Simulation summary

the product complex of the gas-phase ligand exchange VOCl3 + Zn(C2H5)2 → VO(C2H5)Cl2 + Zn(C2H5)Cl, singlet
functional: ωB97M-V//ωB97X-D3(BJ)
remark: not checked against measurements
H(298 K) − ΣH(free reactants, 298 K): -100.7 kJ/mol

the product complex of the gas-phase abstraction MoCl5 + SiCl3 → MoCl4 + SiCl4, triplet
functional: ωB97M-V//ωB97X-D3(BJ)
remark: not checked against measurements
H(298 K) − ΣH(free reactants, 298 K): -314.1 kJ/mol